First-principles data

crystal & space group & case & method & remark & E$_{surf}$ [J/m²] \\
\hline
(001)-oriented Pb$_3$SeTe$_2$ surface & Immm, No. 71 & slab thickness = 20.1 Å & LAK & - & 0.31 \\
(100)-oriented Ca$_2$Au$_2$Zn surface & P4/mbm, No. 127 & slab thickness = 3.7 Å & r²SCAN & - & 0.83 \\
(010)-oriented double perovskite Ca$_2$AlTaO$_6$ surface & - & slab thickness = 5.4 Å & rev-vdW-DF2 & doubtful: it includes the strain energy of another functional's geometry & 1.45 \\
RhCo & P-3m1 & (10-10) surface, 4.5 Å film & SOGGA & doubtful: it includes the strain energy of another functional's geometry & 2.82 \\
(111)-oriented vacancy-ordered double perovskite K$_2$TiCl$_6$ surface & - & slab thickness = 16.9 Å & HSE06 & - & 0.05 \\
(100)-oriented BaLaNO surface & Pca2$_1$, No. 29 & slab thickness = 11.1 Å & r²SCAN & - & 0.65 \\
(10$\bar{1}$1)-oriented Rh$_2$ZnSn$_4$ surface & R$\bar{3}$m, No. 166 & slab thickness = 11.1 Å & r²SCAN & - & 0.85 \\
RhPt5Pd4 & P4/mmm & (110) surface, 5.8 Å film & vdW-DF-C09 & doubtful: it includes the strain energy of another functional's geometry & 2.53 \\
(010)-oriented FeCr$_2$Se$_4$ surface & C2/m, No. 12 & slab thickness = 5.4 Å & MACE-MPA-0 (machine-learned potential) & - & 0.49 \\
(11$\bar{2}$0)-oriented MgHg$_2$ZnS$_4$ surface & R3m, No. 160 & slab thickness = 4.0 Å & HSE06 & - & 0.21 \\
(10$\bar{1}$0)-oriented Rb$_2$LiCrBr$_6$ surface & P$\bar{3}$m1, No. 164 & slab thickness = 12.6 Å & HSE06 & - & 0.08 \\
(100)-oriented Ag$_2$GaBS$_4$ surface & I$\bar{4}$, No. 82 & slab thickness = 8.2 Å & HISS & doubtful: it includes the strain energy of another functional's geometry & 0.68 \\